Simulation summary

formula, symmetry, functional, "near-Fermi-level density of states (DOS, window half-width ≈ 0.4 eV) [states/eV per atom]"
TaMo4, "I4/m, #87", DFT (PBEsol), 0.505